Q: What does PBEsol give for a neutral S vacancy (site 1 of 2) in Mg2SnS3 (Immm) (30-atom cell, from the pure elements)?
A: The E_f is 2.92 eV.

Task: estimate the PBE result for a neutral native carbon interstitial (C_i) in ordered Sn0.5Si0.5C (P3m1) (36-atom cell, from the pure elements).
Answer: E_f 3.72 eV

Task: estimate the PBE result for a neutral nitrogen-on-carbon antisite (N_C) in Ti3CN2 (P-3m1) (24-atom cell, from the pure elements).
Answer: E_f -1.63 eV

Task: estimate the SevenNet-l3i5 (machine-learned potential) result for a neutral aluminum-on-scandium antisite (Al_Sc) in In2ScAlO4 (P-3m1) (32-atom cell, from the pure elements).
Answer: E_f 1.15 eV

Task: estimate the PBE result for the neutral zinc vacancy (V_Zn) (site 5 of 6) in ordered ZnSe0.5Te0.5 (P3m1) (36-atom cell, from the pure elements).
Answer: E_f 2.13 eV

Task: estimate the PBEsol result for the neutral nitrogen vacancy (V_N) (site 3 of 4) in alpha-germanium nitride (28-atom cell, N-rich).
Answer: E_f 2.67 eV

Q: What does r2SCAN+D3(BJ) give for the neutral indium vacancy (V_In) in Al2InN3 (Cmc21) (48-atom cell, from the pure elements) (remark: doubtful: it includes the strain energy of another functional's geometry)?
A: The E_f is 6.36 eV.

Q: What does PBEsol give for a neutral O vacancy (site 1 of 2) in MgTa2O6 (P42/mnm) (36-atom cell, from the pure elements)?
A: The E_f is 6.61 eV.

Q: What does PBE give for a neutral Cr vacancy in NbCrN (P4/nmm) (24-atom cell, from the pure elements)?
A: The E_f is 2.75 eV.

Task: estimate the PET-OMat-S (machine-learned potential) result for the neutral sulfur vacancy (V_S) in a sheet of ordered GaSe0.5S0.5 (36-atom cell, from the pure elements).
Answer: E_f 2.82 eV

Q: What does r²SCAN give for a neutral Sn vacancy in Ag3Cu3AlSn (Pm) (32-atom cell, from the pure elements) (remark: doubtful)?
A: The E_f is 1.00 eV.

Q: What does MACE-MPA-0 (machine-learned potential) give for a neutral interstitial carbon atom (C_i) in ordered BeHf0.25Ti0.75Si (P2/m) (24-atom cell, from the pure elements)?
A: The E_f is 1.00 eV.

Q: What does PBE+D3 give for a neutral Li interstitial in InGa4AlN6 (P3m1) (36-atom cell, from the pure elements) (remark: doubtful: it includes the strain energy of another functional's geometry)?
A: The E_f is 0.70 eV.

Q: What does PBEsol give for a neutral native carbon interstitial (C_i) in Hf2TiC3 (I4/mmm) (30-atom cell, from the pure elements)?
A: The E_f is 2.68 eV.

Q: What does SevenNet-0+D3(BJ) (machine-learned potential) give for the neutral indium vacancy (V_In) in spinel cadmium indate (Fd-3m) (28-atom cell, from the pure elements)?
A: The E_f is 8.44 eV.

Q: What does LDA give for the neutral germanium vacancy (V_Ge) in GeSi11 (P3m1) (48-atom cell, Si-rich)?
A: The E_f is 3.42 eV.

Q: What does PBE+D3 give for a neutral sulfur-on-zinc antisite (S_Zn) (site 5 of 6) in Zn3S2Se (P3m1) (36-atom cell, from the pure elements) (remark: doubtful: it includes the strain energy of another functional's geometry)?
A: The E_f is 3.26 eV.

Task: estimate the SCAN result for the neutral oxygen vacancy (V_O) (site 2 of 4) in scandium tantalate (Pc) (24-atom cell, from the pure elements) (remark: doubtful: it includes the strain energy of another functional's geometry).
Answer: E_f 6.42 eV

Q: What does PBE+D3 give for the neutral selenium vacancy (V_Se) in sphalerite zinc selenide (32-atom cell, Zn-rich) (remark: doubtful: it includes the strain energy of another functional's geometry)?
A: The E_f is 2.06 eV.

Task: estimate the PET-OMat-S (machine-learned potential) result for a neutral interstitial hydrogen atom (H_i) in ordered Mg0.5Zn0.5F2 (Cmmm) (under -2% of biaxial strain in the (001) plane ({001} on the underlying tetragonal axes), 24-atom cell, from the pure elements).
Answer: E_f 2.94 eV

Task: estimate the LDA result for the neutral nitrogen vacancy (V_N) in Ti2CN (P4/mmm) (32-atom cell, from the pure elements) (remark: doubtful: it includes the strain energy of another functional's geometry).
Answer: E_f 3.36 eV

Q: What does SCAN give for a neutral Te-on-Hf antisite in HfMoSe3Te (P3m1) (24-atom cell, from the pure elements) (remark: doubtful: it includes the strain energy of another functional's geometry)?
A: The E_f is 3.60 eV.

Q: What does PBE give for the neutral zinc vacancy (V_Zn) (next to 3 S and 1 Te) in ordered ZnS0.25Se0.25Te0.5 (P3m1) (32-atom cell, from the pure elements) (remark: doubtful)?
A: The E_f is 2.34 eV.

Q: What does PBEsol+D3(BJ) give for a neutral silicon-on-germanium antisite (Si_Ge) in ordered Ge0.5Si0.5O2 (P21) (24-atom cell, from the pure elements) (remark: doubtful: it includes the strain energy of another functional's geometry)?
A: The E_f is -3.54 eV.